First-principles data

PBEsol+SOC gives tetragonal Al$_{4}$Pd$_{3}$CoSr$_{2}$ in P$\bar{4}$m2, No. 115 (lattice parameters set to Sr$_{2}$CoPd$_{3}$Ga$_{4}$ values) a total magnetic moment per atom of 0.03 Bohr magnetons per atom.